Na2Ba2O3 in R-3m by r2SCAN+rVV10 -> net magnetic moment 0.0 μB per atom